Simulation summary

Q: What does r2SCAN give for V₃W₂B₄C₃ [P6̄m2, hexagonal]?
A: The shear modulus is 271 GPa and the Young's modulus is 639 GPa.

Task: estimate the r2SCAN+U result for the titanium ruthenium oxide TiRuO₄ [P4̄2₁m, tetragonal].
Answer: shear modulus 106 GPa and Young's modulus 278 GPa

Q: What does r2SCAN give for Ti3Mn4AlH [Pmmm]?
A: The shear modulus is 38 GPa and the Young's modulus is 97 GPa.

Task: estimate the r2SCAN result for the manganese nitride Mn₂N₃ [Cmc2₁, orthorhombic].
Answer: shear modulus 29 GPa and Young's modulus 75 GPa